## ordered CuInTe0.5S1.5 (C2, #5), Ag_i defect
the study of a defect (r²SCAN, against HSE06's band edges) results
defect formation energy E_f (EF at midgap, most favorable chemical potentials): 1.38 eV
ΔEf of the interstitial (EF at mid-gap, μ of the pure element): 1.35 eV

## BiCoC3O3 (I41/amd, #141), Zr_Bi defect
the study of a defect (r²SCAN+rVV10, against HSE06's band edges) results
defect formation energy E_f (EF at midgap, most favorable chemical potentials): 6.48 eV

## SnNbO4 (Cm, #8), Pd_i defect
the study of a defect (r²SCAN, against HSE06's band edges) results
defect formation energy E_f (EF at midgap, most favorable chemical potentials): 2.10 eV
ΔEf of the interstitial (EF at mid-gap, μ of the pure element): 1.57 eV

## 8H-SiC (P63mc), Mg on Si's site
the study of a defect (r²SCAN, against HSE06's band edges) results
defect formation energy E_f (EF at midgap, most favorable chemical potentials): 3.57 eV

## PtGe64 (R-3m, #166), Ni_i defect
the study of a defect (r²SCAN, against HSE06's band edges) results
defect formation energy E_f (EF at midgap, most favorable chemical potentials): 1.49 eV
ΔEf of the interstitial (EF at mid-gap, μ of the pure element): 0.97 eV

## Cu2ZnSnSe2S2 (Fmm2, #42), Ga_i defect
the study of a defect (r²SCAN, against HSE06's band edges) results
defect formation energy E_f (EF at midgap, most favorable chemical potentials): 3.07 eV
ΔEf of the interstitial (EF at mid-gap, μ of the pure element): 1.81 eV

## tetragonal Zn2TiO4, Zn_i defect
the study of a defect (r²SCAN, against HSE06's band edges, with one trapped carrier's self-interaction removed) results
defect formation energy E_f (EF at midgap, most favorable chemical potentials): 0.34 eV
ΔEf of the interstitial (EF at mid-gap, μ of the pure element): 0.34 eV

## Y2MoO6 (C2/c), interstitial Se
the study of a defect (r²SCAN, against HSE06's band edges) results
defect formation energy E_f (EF at midgap, most favorable chemical potentials): 3.88 eV
ΔEf of the interstitial (EF at mid-gap, μ of the pure element): 3.88 eV

## In2Se5 (C2/m, #12), Cd_In defect
the study of a defect (r²SCAN+rVV10, against HSE06's band edges, with one trapped carrier's self-interaction removed) results
defect formation energy E_f (EF at midgap, most favorable chemical potentials): -0.08 eV

## Ba4In2Te2Se5 (P4/mbm, #127), Co_In defect
the study of a defect (r²SCAN+rVV10, against HSE06's band edges) results
defect formation energy E_f (EF at midgap, most favorable chemical potentials): 0.20 eV

## In5SnSb3Te (P1, #1), Hg_i defect
the study of a defect (r²SCAN+rVV10, against HSE06's band edges) results
defect formation energy E_f (EF at midgap, most favorable chemical potentials): 1.34 eV
ΔEf of the interstitial (EF at mid-gap, μ of the pure element): 1.28 eV

## ordered ZnTe0.75Se0.25 (P-43m, #215), Ge_Se defect
the study of a defect (r²SCAN+rVV10, against HSE06's band edges) results
defect formation energy E_f (EF at midgap, most favorable chemical potentials): 1.66 eV

## Ti7Sn3O20 (Cmmm, #65), Y_Ti defect
the study of a defect (r²SCAN, against HSE06's band edges, with one trapped carrier's self-interaction removed) results
defect formation energy E_f (EF at midgap, most favorable chemical potentials): 1.27 eV

## zircon-type ScPO4 (I41/amd), interstitial Na
the study of a defect (r²SCAN, against HSE06's band edges) results
defect formation energy E_f (EF at midgap, most favorable chemical potentials): 2.19 eV
ΔEf of the interstitial (EF at mid-gap, μ of the pure element): 0.63 eV

## ordered Mg0.4Cd0.6Te0.2S0.8 (I-4m2, #119), Na_Cd defect
the study of a defect (r²SCAN+rVV10, against HSE06's band edges, with one trapped carrier's self-interaction removed) results
defect formation energy E_f (EF at midgap, most favorable chemical potentials): 0.39 eV

## Al2SiTe (I-42d, #122), N_i defect
the study of a defect (r²SCAN, against HSE06's band edges) results
defect formation energy E_f (EF at midgap, most favorable chemical potentials): 3.33 eV
ΔEf of the interstitial (EF at mid-gap, μ of the pure element): 0.07 eV

## SbAsS3 (Pnma, #62), Zn_As defect
the study of a defect (r²SCAN+rVV10, against HSE06's band edges) results
defect formation energy E_f (EF at midgap, most favorable chemical potentials): 0.10 eV

## SrAl2O4 (P21, #4), H_i defect
the study of a defect (r²SCAN, against HSE06's band edges) results
defect formation energy E_f (EF at midgap, most favorable chemical potentials): 1.05 eV

## ordered ZnGe0.5Si0.5P2 (I-4, #82), Pb_Si defect
the study of a defect (r²SCAN, against HSE06's band edges) results
defect formation energy E_f (EF at midgap, most favorable chemical potentials): 1.12 eV
mid-gap defect formation energy minimised over sites and allowed chemical potentials: 1.12 eV

## NbSe2Cl2 (P-1, #2), Mo_Nb defect
the study of a defect (r²SCAN+rVV10, against HSE06's band edges) results
defect formation energy E_f (EF at midgap, most favorable chemical potentials): 0.92 eV

## orthorhombic Y2TiO5, Br_i defect
the study of a defect (r²SCAN, against HSE06's band edges) results
defect formation energy E_f (EF at midgap, most favorable chemical potentials): 2.70 eV
ΔEf of the interstitial (EF at mid-gap, μ of the pure element): 1.62 eV

## FeGeSi30 (P1, #1), Te_i defect
the study of a defect (r²SCAN, against HSE06's band edges) results
defect formation energy E_f (EF at midgap, most favorable chemical potentials): 0.69 eV
ΔEf of the interstitial (EF at mid-gap, μ of the pure element): 0.47 eV

## Sr3MoO6 (R-3, #148), Ca_Sr defect
the study of a defect (r²SCAN, against HSE06's band edges) results
defect formation energy E_f (EF at midgap, most favorable chemical potentials): 0.63 eV

## Ir3Si5 (P21/c, #14), Mn_Ir defect
the study of a defect (r²SCAN, against HSE06's band edges) results
defect formation energy E_f (EF at midgap, most favorable chemical potentials): 0.00 eV